Computed values

- a-InGaZnO₄ obtained at a quenching rate of 3 K ps⁻¹, Zn atom (bonded to 4 O; 3.51 Å from the defect) at an O vacancy holding one H (charge -1; as H on metal; the missing O was bonded to 2 In and 1 Zn; nearest metals Zn at 1.4 Å, Ga at 1.5 Å, In at 2.4 Å, Zn at 2.9 Å and Zn at 3.5 Å): HSE06 on r2SCAN geometries (remark: such values missed their lab check; a learned potential made the glass; metals trap two of the electrons, and in HSE06 such forms are almost never as stable as charge +1) C_Q (e²qQ/h) of ⁶⁷Zn 33.4 MHz
- CH₂OH(ads) → CH₂(ads) + OH(ads) on IrSi(011) with Si termination, axes b < a < c: harmonic transition-state theory on rev-vdW-DF2 (remark: this method missed its lab check on barriers) log10 k_fwd (s⁻¹) at 200 °C 12.3, log10 k_fwd (s⁻¹) at 300 °C 12.4, log10 k_fwd (s⁻¹) at 400 °C 12.5, log10(k_rev/s⁻¹) at 300 °C, per site at unit coverages -0.2
- one added water molecule (whole or as two hydroxyls) in amorphous Ga-Zn oxide (Ga:Zn = 1:5): hybrid DFT (HSE06) (remark: a learned potential made the glass; not checked against measurements, and a related check on crystals missed) standard deviation over sites beside voids of the energy as two hydroxyls less that as the whole molecule 0.51 eV
- gas-phase abstraction Ru(cymene)(chd) + H → Ru(cyclo[CH2CHCHCHCHCH])(cymene) + H2, chd: 1,3-cyclohexadiene, cymene: p-cymene: ωB97X-D3(BJ) entropy of the doublet transition state relative to the separated reactants at 298 K and 1 bar -101.3 J/(mol K), ZPE(TS) − ΣZPE(isolated reactants) for the doublet path -6.5 kJ/mol
- the aqueous conversion of [Hf(C3H4O3)(OH)2(H2O)3] (pentagonal bipyramidal, singlet, ligand bound by 1 alcohol O and 1 carboxyl O) to [Hf(C3H5O3)(OH)3(H2O)] (octahedral, singlet, ligand bound by 1 alcohol OH and 1 carboxyl O, protonated at coordinated alcohol O), balanced by liquid water; ligand, in any protonation state: L-lactate: ωB97M-V/SMD//B3LYP-D4 with 12 explicit outer waters and a learned potential's vibrations (remark: not checked against measurements; unsure by about 10 kJ/mol) ΔG°(25 °C) 15.0 kJ/mol
- Gd-doped tetragonal (P42/nmc) ZrO₂ with Gd on 6.25% of cation sites and compensating vacancies on 1.56% of O sites, clamped to the polar phase's (001) plane at -1% biaxial strain, in its own lowest orientation, one quasi-random Zr30Gd2O63 cell: DFT (LDA) (remark: not checked against measurements) pseudocubic short-axis length 4.992 Å, intermediate axis length of the pseudocubic unit cell 5.064 Å, longest pseudocubic lattice constant 5.164 Å
- gas-phase dissociative ionization e⁻ + Ru(Me-amd) → Ru + Me-amd⁺ (rearranged) + 2 e⁻, Me-amd: N,N'-dimethylacetamidinato: ωB97M-V//ωB97X-D3(BJ) (remark: not checked against measurements; a ground state's spin is unsure; an atom's spin-orbit lowering may be too small) thermodynamic threshold energy at 0 K 11.15 eV
- H interstitial near the SiO₂/GaN(1-100) interface, 5.7 Å into the GaN from interface 1, bonded to 1 Ga + 1 N at charge +1, bonded to 3 Ga at charge -1, Fermi level at the VBM of GaN, against H2 molecules: DFT (r2SCAN) (remark: one site in one model; the H stays a proton, with its electrons on the stack's own atoms; not checked against measurements) formation energy (q = 0) 2.62 eV
- aqueous oxidation of the Ge-Ge bond of GeH3-GeH3 (a cluster model of germanium) by H2O2, 3 further explicit waters, etchant at 1 mol/L, one-step oxidation: LC-ωPBE-D3(BJ)/SMD//B3LYP-D4 (remark: this method missed its lab check; the change with temperature is unreliable; B3LYP-D4 and ωB97M-V disagree, so the saddle may be misplaced; ωB97M-V's barriers for Ge and SiGe are far above those from measured etch rates) lg(k/s⁻¹) per bond from Eyring theory at 80 °C and c(etchant) = 1 mol/L -20.0
- Dy₂O₃ (Ia-3, No. 206), B atom occupying an O lattice site (BO): DFT (r2SCAN) B–O nearest-neighbour bond length for charge +5 1.49 Å, displacement of B from the lattice site in charge state +5 2.68 Å, B–O nearest-neighbour bond length for charge +4 1.49 Å, displacement of B from the lattice site in charge state +4 2.77 Å, B–O nearest-neighbour bond length for charge +2 1.40 Å, displacement of B from the lattice site in charge state +2 2.33 Å
- diamond-cubic Ge (Fd-3m), Ti on Ge's site, neutral, 1e20 defects/cm³: r2SCAN + T-matrix and Boltzmann transport (remark: this method missed its lab check) relative lowering of the 300 K lattice thermal conductivity 43 %, Δ(1/κ) at 300 K 12 m K/kW
- amorphous Ga2O3, O atom (of a hydroxyl; neighbours Ga at 1.89 Å (which has 4 O), Ga at 1.94 Å (5 O); H at 0.998 Å; 1.0 Å from the defect) at an O vacancy holding two H (charge +2; as one H on metal and a hydroxyl; the missing O was bonded to 3 Ga; nearest metals Ga at 1.8 Å, Ga at 1.9 Å, Ga at 2.2 Å, Ga at 2.8 Å and Ga at 2.9 Å): HSE06 ΔSCF on r2SCAN geometries (remark: a learned potential made the glass; without the cell's charged background, about 0.2 eV higher per unit of positive charge) oxygen 1s core-level binding energy minus its mean value in the film without defects 1.14 eV
- amorphous 10:1:1 indium-gallium-zinc oxide, O atom (bonded to 3 In and 1 Zn; 3.30 Å from the defect) at an O vacancy holding two H (charge +2; as one H on metal and a hydroxyl; the missing O was bonded to 4 In; nearest metals In at 2.1 Å, In at 2.2 Å, In at 2.3 Å, In at 2.3 Å and In at 3.4 Å): DFT (r2SCAN) (remark: not checked against measurements; a learned potential made the glass; without the cell's charged background, about 0.2 eV higher per unit of positive charge; with the core hole its sign may differ) O 1s BE shift (initial state only) vs. mean O BE of the defect-free film 0.14 eV, initial-state oxygen 1s core-electron binding energy minus that of the same atom without the defect 0.04 eV
- the reaction Al(CH3)3* → Al(CH3)2* + CH3* on Al-terminated θ-CuAl2(001) precovered with 4.1 CH3 per nm², 1.46 nm² cell: harmonic transition-state theory on optB88-vdW//rev-vdW-DF2 (remark: the same calculation in rev-vdW-DF2 missed its lab check on clean surfaces' barriers; the surface itself rearranges; the saddle has no imaginary mode on a rigid slab; may be too fast, as any rise to the separated fragments isn't counted) log10 k_fwd (s⁻¹) at 200 °C 6.9, log10 k_fwd (s⁻¹) at 300 °C 7.7, log10 k_fwd (s⁻¹) at 400 °C 8.2
- 1T-HfS₂ (monolayer, free-standing), defect: C adatom: hybrid DFT (HSE06) (remark: the same atoms are lower as another defect; such values missed their lab check) (2+/+) double donor level above the valence band 0.46 eV, (2+/+) double donor level below the conduction band 1.72 eV, ε(+2/+1) vs. vacuum -6.60 eV, (+/0) donor level above the valence band 0.98 eV, (+/0) donor level below the conduction band 1.20 eV, ε(+1/0) vs. vacuum -6.08 eV
- the reaction Al(CH3CH(CH2)CH3)3I* → Al(CH3CH(CH2)CH3)2I* + CH3CH(CH2)CH3* on Al-terminated Al3Ti(110): harmonic transition-state theory on rev-vdW-DF2 (remark: this method missed its lab check on barriers) log10 k_fwd (s⁻¹) at 200 °C 2.2, log10 k_fwd (s⁻¹) at 300 °C 3.9, log10 k_fwd (s⁻¹) at 400 °C 5.0, log10(k_rev/s⁻¹) at 300 °C, per site at unit coverages 1.0
- amorphous 4:1:1 indium-gallium-zinc oxide, O atom (bonded to 4 In; 3.15 Å from the defect) at an O vacancy (charge 0; the missing O was bonded to 2 In, 1 Ga and 1 Zn; nearest metals Ga at 1.3 Å, In at 2.0 Å, In at 2.4 Å, Zn at 2.5 Å and In at 3.5 Å): LAK on r2SCAN geometries (remark: such values missed their lab check; a learned potential made the glass) C_Q (e²qQ/h) of ¹⁷O -2.28 MHz
- gaseous Pd(OH)2, name: dihydroxopalladium: ωB97M-V//ωB97X-D3(BJ) (remark: not checked against measurements; spin-contaminated) vertical ionisation energy (VIE) 9.94 eV
- surface-fluorinated monoclinic ZrO₂(-111) (F coverage: 18.0 atoms/nm²), top Zr atom (originally bonded to already come out onto the surface, 6.4 Å from its site, and has 6 F) carrying 2 Br (the surface has 2 F fewer), in a rebuilt form of the surface, 1.33 nm² cell: r2SCAN+rVV10 (remark: the surface has many rebuilt forms, and lower ones may exist; the surface is metastable, as it has a lower form) Zr Bader charge 2.58 e, total Bader charge of the ligands -1.13 e, outward relaxation of the Zr atom 0.01 Å, bond length from the Zr atom to its nearest bonded surface atom 2.21 Å, number of surface atoms still bonded to the Zr atom 3
- Ru (P6₃/mmc, No. 194), substitutional Pt solute on the Ru site at the (0001) growth fault (I1): DFT (r2SCAN) (remark: not checked against measurements; the reference site may not be converged) E_seg at the site nearest the fault plane, negative for binding -0.262 eV
- reaction CoCl(CO)₂(g) + e⁻ → Co(CO)₂⁺(g) + Cl⁻(g) + e⁻: B2GP-PLYP-D3(BJ)//ωB97X-D3(BJ) (remark: not checked against measurements) thermodynamic threshold energy at 0 K 7.20 eV
- the transition state of the gas-phase protolysis Mo(CH2CHCH2)Cp(CO)2 + HCl → MoCpCl(CO)2 + CH3CHCH2, singlet path, step 2 of 2: ωB97X-D3(BJ) distance between the Mo and C atoms whose bond is broken in the reaction 2.17 Å, Mayer bond index of the Mo-C bond that the reaction cleaves 1.57, distance between the H and Cl atoms whose bond is broken in the reaction 2.27 Å, Mayer bond index of the H-Cl bond that the reaction cleaves 0.15, r_Mo–Cl (bond formed during the reaction) 3.48 Å, Mo-Cl Mayer bond order (bond formed by the reaction) 0.16
- P segregated to the Σ3(110) twist grain boundary of bcc Mo, one solute atom per 0.84 nm²: RPBE (remark: only its sign in r2SCAN was checked against measurements) Rice-Wang strengthening energy per solute atom (positive = strengthening, negative = embrittling), solute left at its as-cleaved site -1.47 eV
- reaction of adsorbed CoCl with adsorbed H to give adsorbed Co and adsorbed HCl on the Co/Si-terminated (100) surface of CoSi: harmonic transition-state theory on RPBE//rev-vdW-DF2 (remark: the saddle is mainly another motion than the bond's breaking) log10 of the forward rate constant in s⁻¹ at 200 °C, per site at unit coverages -3.7, log10 of the forward rate constant in s⁻¹ at 300 °C, per site at unit coverages -0.5, log10 of the forward rate constant in s⁻¹ at 400 °C, per site at unit coverages 1.7, log10(k_rev/s⁻¹) at 300 °C, per site at unit coverages 12.7